Calculated properties

Compound & System & Functional & Remark & Result \\
\hline
gaseous CoCp(NMe3) & name: (cyclopentadienyl)(trimethylamine)cobalt & G0W0@ωB97X-D3(BJ)//ωB97X-D3(BJ) & not checked against measurements & vertical ionization energy from occupied level 19 (counted from the HOMO, degenerate levels as one) 16.7 eV; vertical ionization energy from occupied level 20 (counted from the HOMO, degenerate levels as one) 16.9 eV; vertical ionization energy from occupied level 21 (counted from the HOMO, degenerate levels as one) 17.2 eV; vertical ionization energy from occupied level 22 (counted from the HOMO, degenerate levels as one) 20.7 eV; vertical ionization energy from occupied level 23 (counted from the HOMO, degenerate levels as one) 21.4 eV; vertical ionization energy from occupied level 24 (counted from the HOMO, degenerate levels as one) 23.7 eV \\
gaseous PtI3 & name: platinum triiodide & G0W0@ωB97X-D3(BJ)//ωB97X-D3(BJ) & not checked against measurements & vertical ionization energy from occupied level 19 (counted from the HOMO, degenerate levels as one) 13.5 eV; vertical ionization energy from occupied level 20 (counted from the HOMO, degenerate levels as one) 21.1 eV; vertical ionization energy from occupied level 21 (counted from the HOMO, degenerate levels as one) 21.5 eV; vertical ionization energy from occupied level 22 (counted from the HOMO, degenerate levels as one) 21.8 eV \\
gaseous Mn(EtCp)2 & name: bis(ethylcyclopentadienyl)manganese & G0W0@ωB97X-D3(BJ)//ωB97X-D3(BJ) & not checked against measurements; a ground state's spin is unsure & vertical ionization energy from occupied level 19 (counted from the HOMO, degenerate levels as one) 15.7 eV; vertical ionization energy from occupied level 20 (counted from the HOMO, degenerate levels as one) 16.6 eV; vertical ionization energy from occupied level 21 (counted from the HOMO, degenerate levels as one) 17.4 eV; vertical ionization energy from occupied level 22 (counted from the HOMO, degenerate levels as one) 17.8 eV; vertical ionization energy from occupied level 23 (counted from the HOMO, degenerate levels as one) 20.3 eV; vertical ionization energy from occupied level 24 (counted from the HOMO, degenerate levels as one) 22.2 eV \\
gaseous Co(vtms)(CO)2(NO) & name: dicarbonyl(nitrosyl)(vinyltrimethylsilane)cobalt & G0W0@ωB97X-D3(BJ)//ωB97X-D3(BJ) & not checked against measurements; spin-contaminated & vertical ionization energy from occupied level 19 (counted from the HOMO, degenerate levels as one) 14.4 eV; vertical ionization energy from occupied level 20 (counted from the HOMO, degenerate levels as one) 14.7 eV; vertical ionization energy from occupied level 21 (counted from the HOMO, degenerate levels as one) 14.7 eV; vertical ionization energy from occupied level 22 (counted from the HOMO, degenerate levels as one) 14.9 eV; vertical ionization energy from occupied level 23 (counted from the HOMO, degenerate levels as one) 15.0 eV; vertical ionization energy from occupied level 24 (counted from the HOMO, degenerate levels as one) 15.3 eV \\
gaseous RhCp(SMe2) & name: (cyclopentadienyl)(dimethyl sulfide)rhodium & G0W0@ωB97X-D3(BJ)//ωB97X-D3(BJ) & not checked against measurements; a ground state's spin is unsure & vertical ionization energy from occupied level 19 (counted from the HOMO, degenerate levels as one) 14.7 eV; vertical ionization energy from occupied level 20 (counted from the HOMO, degenerate levels as one) 15.1 eV; vertical ionization energy from occupied level 21 (counted from the HOMO, degenerate levels as one) 15.7 eV; vertical ionization energy from occupied level 22 (counted from the HOMO, degenerate levels as one) 17.0 eV; vertical ionization energy from occupied level 23 (counted from the HOMO, degenerate levels as one) 17.4 eV; vertical ionization energy from occupied level 24 (counted from the HOMO, degenerate levels as one) 20.1 eV \\
gaseous Ru(Me-amd)2 & name: bis(N,N'-dimethylacetamidinato)ruthenium & G0W0@ωB97X-D3(BJ)//ωB97X-D3(BJ) & not checked against measurements & vertical ionization energy from occupied level 19 (counted from the HOMO, degenerate levels as one) 13.3 eV; vertical ionization energy from occupied level 20 (counted from the HOMO, degenerate levels as one) 13.9 eV; vertical ionization energy from occupied level 21 (counted from the HOMO, degenerate levels as one) 14.2 eV; vertical ionization energy from occupied level 22 (counted from the HOMO, degenerate levels as one) 14.5 eV; vertical ionization energy from occupied level 23 (counted from the HOMO, degenerate levels as one) 15.4 eV; vertical ionization energy from occupied level 24 (counted from the HOMO, degenerate levels as one) 15.8 eV \\
gaseous SiH(NHtBu)2 & name: bis(tert-butylamido)hydridosilicon & G0W0@ωB97X-D3(BJ)//ωB97X-D3(BJ) & not checked against measurements & vertical ionization energy from occupied level 19 (counted from the HOMO, degenerate levels as one) 17.1 eV; vertical ionization energy from occupied level 20 (counted from the HOMO, degenerate levels as one) 18.3 eV; vertical ionization energy from occupied level 21 (counted from the HOMO, degenerate levels as one) 18.7 eV; vertical ionization energy from occupied level 22 (counted from the HOMO, degenerate levels as one) 22.3 eV; vertical ionization energy from occupied level 23 (counted from the HOMO, degenerate levels as one) 24.1 eV; vertical ionization energy from occupied level 24 (counted from the HOMO, degenerate levels as one) 27.2 eV \\
gaseous IrI4 & name: iridium tetraiodide & G0W0@ωB97X-D3(BJ)//ωB97X-D3(BJ) & not checked against measurements & vertical ionization energy from occupied level 19 (counted from the HOMO, degenerate levels as one) 21.1 eV; vertical ionization energy from occupied level 20 (counted from the HOMO, degenerate levels as one) 21.3 eV; vertical ionization energy from occupied level 21 (counted from the HOMO, degenerate levels as one) 21.8 eV \\